Crystal; Space group; Case; Method; Remark; Result; measured
hexagonal MoN6Nb2Ta2V; P-6; +3% uniaxial strain parallel to [0001]; r2SCAN; -; "energy relative to the unstrained cell 16.04 meV/atom; uniaxial stress, positive in tension 15.18 GPa"; -
rhombohedral FeNiO6Ti2; R3; -; SevenNet-0 (machine-learned potential); -; "elastic constant C44 15.20 GPa; Poisson's ratio (Hill average) 0.403; longitudinal speed of sound in a polycrystal 5.919 km/s; transverse speed of sound in a polycrystal 2.390 km/s; elastic Debye temperature 366.3 K"; -
sinoite (N2OSi2); -; +1% uniaxial strain parallel to [001]; PBEsol+D3; -; "energy relative to the unstrained cell 0.945 meV/atom; uniaxial stress, positive in tension 2.940 GPa"; -
cubic Al4N3P; P-43m; -; PET-OMAD-S (machine-learned potential); -; "shear modulus (Hill average) 72.19 GPa; Young's modulus (Hill average) 187.9 GPa; elastic constant C11 217.3 GPa; elastic constant C12 127.7 GPa; elastic constant C44 99.40 GPa; Poisson's ratio (Hill average) 0.301"; -
monoclinic ordered Sn0.25Ge0.75Se; Pm; +1% uniaxial strain parallel to [100]; r2SCAN; -; electron effective mass 0.22 electron masses; -
cubic MgO8Pt6Zn; Pm-3; -; LDA; -; volume 11 Å³ per atom; -
antifluorite Rb2Te; -; -; RPBE; -; calculated band gap 2.0 eV; Rb2Te (phase not stated): band gap = 3.3 eV
orthorhombic ordered Ga0.75Al0.25N; Amm2; -; PBEsol; -; longest distance from Al to its first shell of neighbours 1.907 Å; -
orthorhombic CoNi3O4; Cmmm; +1% uniaxial strain parallel to [001]; HSEsol; -; largest spin moment on one atom 2.626 μB; -
tetragonal Al2PtRh; P4/mmm; -; PET-OMat-S (machine-learned potential); without LO-TO splitting; highest zone-center phonon 379 cm⁻¹; -
orthorhombic B4N3Sb; Pmm2; -; PBE+D3(BJ); doubtful; "lattice constant c 6.290 Å; mean distance from the Sb site to its 3 nearest neighbours 2.315 Å"; -
V4Co4N; Imm2; -1% uniaxial strain along [010]; PET-OMat-S (machine-learned potential); -; "energy relative to the unstrained cell 0.471 meV/atom; uniaxial stress, positive in tension -1.428 GPa"; -